Calculated properties

Within AM05, CoNi₇ (Fm3̄m) is found to have a net spin moment of 0.76 μB per atom.
Within DFT (LDA), Co₂AlRu₃Cu₂ (I4mm) is found to have a net spin moment of 0.31 μB per atom.